According to r²SCAN+rVV10, O4Pb5 [C2/m] has a volume per atom of 21.1 Å3/atom.

According to r2SCAN, Gd2MoO5 [Cm] has a density ρ of 7.47 g/cm^3, a decomposition energy (negative if stable) of 18 meV per atom and a cohesive energy Ec of 6.66 eV atom⁻¹.

According to r2SCAN, PrCoCH [P42/mmc] (remark: 4f moments left out) has a magnetic moment per atom of 0.00 μB per atom.

According to r2SCAN, CCr8Ga4N3 [P63/mmc] has a magnetic moment per atom of 0.02 μB per atom.

At the r2SCAN level, the (30-1) surface plane of AsMg2P3Si2 [C2] shows a valence band maximum below the vacuum level of 5.45 eV.

At the r²SCAN+U level, Fe3GaK4O8 [P-4] shows a formation enthalpy of -1.87 eV atom⁻¹.

At the r2SCAN level, BO4Tc [I41/amd] shows a shear elastic modulus of 105 GPa and an elastic modulus of 276 GPa.

At the PBEsol level, HfO6RuY [P-31c] shows a density ρ of 6.75 g/cm^3 and a decomposition energy (negative if stable) of 84 meV per atom.

According to r2SCAN, Au2O5Ru [Imma] has a density ρ of 8.34 g/cm^3, a decomposition energy (negative if stable) of 42 meV per atom and a cohesive energy Ec of 3.91 eV atom⁻¹.

At the r²SCAN+rVV10 level, CuO6Sc2Te [P42/mnm] shows a density ρ of 5.07 g/cm^3, a decomposition energy (negative if stable) of 321 meV per atom, a cohesive energy Ec of 5.38 eV atom⁻¹ and a density of states at the Fermi level of 0.25 per eV per atom.

At the r²SCAN+U level, AlCo2InO6 [P21/c] shows a volume per atom of 9.4 Å3/atom.

According to r2SCAN, CaP4Zr3 [R-3m] has a shear elastic modulus of 72 GPa and an elastic modulus of 177 GPa.

At the r2SCAN level, AuBa5Sb3 [P63/mcm] shows a shear elastic modulus of 12 GPa and an elastic modulus of 33 GPa.

According to r²SCAN+rVV10, AgLaMgSe3 [Amm2] has a formation enthalpy of -1.47 eV atom⁻¹.

According to r2SCAN, U3N5 [P21/c] has a formation enthalpy of -1.68 eV atom⁻¹.

According to r²SCAN+U, F4InTi [P21] has a density ρ of 3.57 g/cm^3 and a decomposition energy (negative if stable) of 35 meV per atom.